Simulation summary

amorphous InGaZnO4 (cooled at 270 K/ps), O atom (bonded to 1 In, 2 Ga and 1 Zn; 3.07 Å from the defect) at an O vacancy holding one H (charge +1; as H on metal; the missing O was bonded to 1 In, 1 Ga and 1 Zn; nearest metals Ga at 2.0 Å, In at 2.1 Å, Zn at 2.7 Å, In at 3.1 Å and Ga at 3.4 Å) by r²SCAN (remark: not checked against measurements; a learned potential made the glass; without the cell's charged background, about 0.2 eV higher per unit of positive charge; with the core hole its sign may differ) => initial-state O 1s core-level binding energy shift relative to the O average in the defect-free film 0.49 eV, initial-state O 1s core-level shift (CLS) from the same atom's binding energy in the pristine structure 0.12 eV